* PrIrGe [Pnma], (010) surface, 4.4 Å film: GAM magnetization M 0.88 Bohr magnetons per atom
* In6Pd4Sr [I-42m], (001) face, 10.0-Å-thick slab: HSE (remark: doubtful: it includes the strain energy of another functional's geometry) surface energy γ 1.05 J/m²
* Zr4S2Se5Te [P3m1], oxygen-for-sulfur substitution (site 1 of 2), substituted fraction x = 1/6: HSE06+D3(BJ) energy of substitution -1.80 eV
* Hg3SnSe4 [I-42m], indium-for-tin substitution, substituted fraction x = 1/4: HSE energy of substitution -0.64 eV
* SnSiO3 [R-3], neutral oxygen monovacancy, periodic cell with 30 atoms: HSE calculated largest gap near E_F 1.896 eV, calculated energy gap between occupied and unoccupied states 1.896 eV
* MoW2Se3STe2 [Cm]: PET-OMAD-S+D3(BJ) (machine-learned potential) Hill shear modulus 47.89 GPa, E_VRH 118.2 GPa, highest phonon frequency at q = 0 for the cell used in the calculation 388.6 cm⁻¹, enthalpy of mixing ΔH_mix from the Cm end members W2MoS4Te2 and W2MoSe4Te2 -0.135 meV atom⁻¹, Poisson's ratio from the Hill-averaged bulk and shear moduli 0.234
* Ga5InP3As3 [Pmm2], neutral arsenic antisite on the gallium site (next to 4 As), periodic cell with 24 atoms: sX-LDA calculated energy gap between occupied and unoccupied states 0.165 eV
* distrontium silicate (Sr2SiO4) [Fddd]: GGA-PBEsol cell volume per atom 15.0 Å³/atom
* AuTi3C [Pm-3m], hafnium-for-titanium substitution, substituted fraction x = 1/21: r²SCAN lattice parameter a 4.178 Å, average distance from the dopant site to its 2 nearest neighbors 2.179 Å, atomic volume change ΔΩ/Ω_0 1.078 %
* PdAl4Si [I41/amd], neutral Al vacancy, 48-atom cell, from the pure elements: GGA-PBEsol E_f 1.21 eV
* cubic Laves phase Fe2Hf, tantalum-for-hafnium substitution, 6.25% Ta-doped: GGA-PBEsol density of states N(E) averaged over approximately E_F ± 0.4 eV 0.921 states/eV per atom, spin polarization around the Fermi energy -13.19 %, net spin magnetic moment per cell 48.42 μB, max. atomic spin moment m_s 1.741 μB
* VMo3Te8 [P-6m2], neutral vanadium antisite on the tellurium site (site 1 of 4), supercell size: 36 atoms, reference: pure elements: DFT-LDA (remark: doubtful: it includes the strain energy of another functional's geometry) E_f 3.01 eV